DFT results

When Pb2FeCoO6 [Fm-3m] is calculated with DFT (LDA), the degree of spin polarisation around EF is -13.39 % and the largest on-site spin moment is 2.357 μ_B.
We ran Stillinger-Weber (force field) on Zn3SeTe2 [P3m1] and found that its c44 is 25.23 GPa, its Poisson's ratio (Hill) is 0.321, its longitudinal sound speed in the polycrystalline material is 4.397 km s⁻¹, its S-wave velocity of the polycrystalline material is 2.259 km s⁻¹ and its Debye temperature from elastic constants is 252.7 K.
We ran DFT-PBEsol on Ba2LiScO4 [P4/mmm] (-0.5% biaxial strain in the (001) plane) and found that its unit-cell parameter a is 4.088 Å, its cell parameter along the c axis is 8.020 Å, its mass per unit volume is 4.838 g cm⁻³, its average nearest-neighbor distance ⟨dNN⟩ is 2.116 Å, its shortest O–neighbor distance in the first coordination shell is 1.771 Å and its first-shell O bond distance (max.) is 2.044 Å.
When a nanosheet of zirconium(IV) sulfide (ZrS2) (uniaxial strain of +0.75% parallel to the shortest primitive vector) is calculated with DFT-PBE, the average nearest-neighbor distance ⟨dNN⟩ is 2.572 Å, the out-of-plane distance between the outermost atoms is 2.889 Å, the shortest Zr–neighbor distance in the first coordination shell is 2.572 Å, the first-shell Zr bond distance (max.) is 2.578 Å and the in-plane strain perpendicular to the loading direction is -0.146 %.